Simulation summary

- an N vacancy near the interface of Al2O3 on Al0.25Ga0.75N(0001), 1.5 Å into the Al0.25Ga0.75N from interface 1, the Ga face, (0001), of Al0.25Ga0.75N against Al2O3: TASK (remark: one site in one model; the defect moves or rebonds away from this site; the same calculation in HSE06 missed its lab check) ε(+1/-1) − E_VBM, Al0.25Ga0.75N 3.41 eV
- Ga substituting for Si near the SiO2/Al0.25Ga0.75N interfaces on both polar faces, 2.0 Å from the N-face Al0.25Ga0.75N (000-1) interface (interface 2) into the amorphous SiO2, bonded to 1 N + 3 O: TASK (remark: one site in one model; the same calculation in HSE06 missed its lab check) ε(0/-1) − E_VBM, Al0.25Ga0.75N 0.79 eV
- (V_N + 2H) defect near the interface of Si3N4 on the polar surfaces of Al0.25Ga0.75N, 1.4 Å from interface 1 on the Al0.25Ga0.75N side, metal-face Al0.25Ga0.75N(0001) in contact with Si3N4: HSE (remark: one site in one model; its depth differs with its charge; this method missed its lab check) ε(+1/-1) − E_VBM, Al0.25Ga0.75N 3.54 eV